DFT results

formula & case & method & result \\
\hline
gaseous Ru(dmbd)(CO)2⁻ & doublet, anion of: dicarbonyl(2,3-dimethylbutadiene)ruthenium & ωB97X-D3(BJ) & zero point energy (ZPE) 4.341 eV \\
gaseous Se(SiMe3)F⁻ & doublet, rearranged, anion of: fluoro(trimethylsilyl)selenium & ωB97X-D3(BJ) & zero point energy (ZPE) 3.076 eV \\
gaseous WCpH2⁺ & triplet, cation of: (cyclopentadienyl)dihydridotungsten & ωB97X-D3(BJ) & zero point energy (ZPE) 2.734 eV \\
gaseous SnF2(OH)2 & name: difluorodihydroxotin & ωB97X-D3(BJ) & zero point energy (ZPE) 0.832 eV; lowest vibrational frequency in the harmonic approximation 111 cm⁻¹; highest harmonic frequency 3880 cm⁻¹ \\
gaseous MoF2Cl4 & name: tetrachlorodifluoromolybdenum & ωB97X-D3(BJ) & zero point energy (ZPE) 0.280 eV; lowest vibrational frequency in the harmonic approximation 67 cm⁻¹; highest harmonic frequency 720 cm⁻¹ \\
gaseous ReO2F3⁺ & doublet, cation of: trifluorodioxorhenium & ωB97X-D3(BJ) & zero point energy (ZPE) 0.373 eV; lowest vibrational frequency in the harmonic approximation 141 cm⁻¹; highest harmonic frequency 1178 cm⁻¹ \\
gaseous TaCl5(CO)⁻ & doublet, anion of: carbonylpentachlorotantalum & ωB97X-D3(BJ) & zero point energy (ZPE) 0.370 eV; lowest vibrational frequency in the harmonic approximation 56 cm⁻¹; highest harmonic frequency 2140 cm⁻¹ \\
gaseous MoMeF2 & name: difluoro(methyl)molybdenum & ωB97X-D3(BJ) & zero point energy (ZPE) 1.051 eV; lowest vibrational frequency in the harmonic approximation 91 cm⁻¹; highest harmonic frequency 3129 cm⁻¹ \\